the Pd-Au-Zn compound PdAu2Zn (I-4m2) was studied in r2SCAN, where its N(E) within ~0.2 eV of EF equals 0.236 states/eV per atom, its average Fermi velocity equals 11.43 10⁵ m/s, its direction-averaged Drude plasma frequency equals 7.222 eV, its ħω_p,ab equals 6.272 eV, its Drude plasma frequency for light polarized along c equals 8.821 eV and its product of resistivity and electron mean free path, averaged over directions equals 10.96 10⁻¹⁶ Ω m².
the Ca-Pd-Al compound Ca2Pd3Al (R-3m) was studied in MS-B86bl, where its N(E) within ~0.2 eV of EF equals 0.388 states/eV per atom.
Within r2SCAN, CMo2 (P-3m1) ((10-10) plane strained biaxially by -1.5%) is found to have a N(E) within ~0.2 eV of EF of 0.449 states/eV per atom, an average Fermi velocity of 6.673 10⁵ m/s, a strain energy of 10.11 meV/atom and a direction-averaged in-plane stress σip (positive for tension) of -8.994 GPa.
Pt3SeS3Te2 (P3m1) (+2.4% equibiaxial strain in (0001), other strain components zero) was studied in HSE06+D3(BJ), where its N(E) within ~0.2 eV of EF equals 0.297 states/eV per atom, its strain energy equals 19.27 meV/atom and its direction-averaged in-plane stress σip (positive for tension) equals 6.446 GPa.
CaRhAl4Si2 (calcium rhodium aluminum silicide) (P4/mmm) was studied in PBEsol, where its N(E) within ~0.2 eV of EF equals 0.198 states/eV per atom, its isotropic shear modulus μ (Hill approximation) equals 55.89 GPa, its E_VRH equals 140.5 GPa, its elastic constant C11 equals 162.9 GPa, its elastic constant C12 equals 56.67 GPa and its elastic constant C13 equals 63.96 GPa.
the Sr-Hg-Ga compound SrHg3Ga (I4mm) was studied in r2SCAN+SOC, where its N(E) within ~0.2 eV of EF equals 0.409 states/eV per atom.
the Ca-Au-Ga compound Ca4AuGa (P4/mmm) was studied in r2SCAN+SOC, where its N(E) within ~0.2 eV of EF equals 0.633 states/eV per atom.
Within BEEF-vdW, Ti3STe5 (P3m1) (in the unit cell of Hf3STe5) is found to have a N(E) within ~0.2 eV of EF of 0.592 states/eV per atom.
the Fe-Co-Sn compound Fe2CoSn3 (Cmmm) was studied in PBEsol, where its N(E) within ~0.2 eV of EF equals 0.818 states/eV per atom, its DOS spin polarization near EF equals -54.01 %, its isotropic shear modulus μ (Hill approximation) equals 62.14 GPa, its E_VRH equals 161.8 GPa, its maximum local spin moment equals 1.500 μB and its isotropic Poisson ratio (VRH) equals 0.302.
WTiCN (Amm2) was studied in r2SCAN, where its N(E) within ~0.2 eV of EF equals 0.269 states/eV per atom, its DOS spin polarization near EF equals -31.43 % and its maximum local spin moment equals 0.461 μB.
Within HSE06, the Ni-Cu-Al compound NiCu4Al5 (P4/mmm) is found to have a N(E) within ~0.2 eV of EF of 0.159 states/eV per atom.
Ga (Cmcm) was studied in PBEsol, where its N(E) within ~0.2 eV of EF equals 0.347 states/eV per atom and its average Fermi velocity equals 14.14 10⁵ m/s.
Within PBEsol, the W-Mo compound WMo6 (R-3m) is found to have a N(E) within ~0.2 eV of EF of 0.596 states/eV per atom, an isotropic shear modulus μ (Hill approximation) of 126.7 GPa, an E_VRH of 331.3 GPa, an elastic constant C11 of 449.2 GPa, an elastic constant C12 of 198.5 GPa and an elastic constant C13 of 212.2 GPa.
Heusler FeCo2Ge (Fm-3m) (+2.4% uniaxial strain along [110]) was studied in MS-PBEl, where its N(E) within ~0.2 eV of EF equals 0.268 states/eV per atom, its average Fermi velocity equals 6.003 10⁵ m/s, its DOS spin polarization near EF equals 19.51 %, its maximum local spin moment equals 3.052 μB, its strain energy equals 5.183 meV/atom and its uniaxial stress σ (positive in tension) equals 6.222 GPa.
Within PBEsol, TaW4Mo (Cmm2) is found to have a N(E) within ~0.2 eV of EF of 0.420 states/eV per atom, an isotropic shear modulus μ (Hill approximation) of 136.3 GPa, an E_VRH of 354.4 GPa, a direction-averaged Drude plasma frequency of 6.765 eV, a product of resistivity and electron mean free path, averaged over directions of 9.266 10⁻¹⁶ Ω m² and an isotropic Poisson ratio (VRH) of 0.300.
awaruite (FeNi3) was studied in LDA, where its N(E) within ~0.2 eV of EF equals 0.835 states/eV per atom, its average Fermi velocity equals 2.891 10⁵ m/s, its DOS spin polarization near EF equals -61.67 % and its maximum local spin moment equals 2.713 μB. Experiment gives FeNi3 (Pm-3m) an ordered moment of 2.97 μB (Cu3Au type, for Fe, ordered, neutron diffraction).
GaNb4SiN2 (P-6m2) was studied in r2SCAN, where its N(E) within ~0.2 eV of EF equals 0.415 states/eV per atom.
Pd3In (Pm-3m) (+1.6% uniaxial strain along [110], other dimensions held) was studied in HSEsol, where its N(E) within ~0.2 eV of EF equals 0.511 states/eV per atom, its average Fermi velocity equals 5.085 10⁵ m/s, its strain energy equals 2.961 meV/atom and its uniaxial stress σ (positive in tension) equals 3.661 GPa.
Within PBEsol, NbRu3 (I4/mmm) is found to have a N(E) within ~0.2 eV of EF of 1.044 states/eV per atom, an average Fermi velocity of 4.684 10⁵ m/s, a direction-averaged Drude plasma frequency of 7.220 eV, a ħω_p,ab of 7.144 eV, a Drude plasma frequency for light polarized along c of 7.371 eV and a product of resistivity and electron mean free path, averaged over directions of 5.506 10⁻¹⁶ Ω m².
the Nb-Au compound Nb7Au (P4/mmm) (under 16 GPa pressure) was studied in rev-vdW-DF2, where its N(E) within ~0.2 eV of EF equals 0.848 states/eV per atom.
Within r2SCAN+SOC, SnCSi (Imm2) ((001) plane strained biaxially by +2.4%) is found to have a N(E) within ~0.2 eV of EF of 0.141 states/eV per atom, a strain energy of 10.73 meV/atom and a direction-averaged in-plane stress σip (positive for tension) of 4.096 GPa.
Within PBEsol, the Mo-Ru-Cu compound MoRuCu (I4mm) (in the unit cell of TaRuCu) is found to have a N(E) within ~0.2 eV of EF of 1.157 states/eV per atom, an average Fermi velocity of 2.135 10⁵ m/s, a direction-averaged Drude plasma frequency of 3.593 eV, a ħω_p,ab of 3.714 eV, a Drude plasma frequency for light polarized along c of 3.339 eV and a product of resistivity and electron mean free path, averaged over directions of 10.79 10⁻¹⁶ Ω m².
Within r2SCAN+D3(BJ), the Mg-Ag compound MgAg5 (P-62m) is found to have a N(E) within ~0.2 eV of EF of 0.267 states/eV per atom.
Within HSE06, the Sr-Ca-Au-Ga compound SrCaAuGa (R3m) is found to have a N(E) within ~0.2 eV of EF of 0.578 states/eV per atom and an average Fermi velocity of 5.177 10⁵ m/s.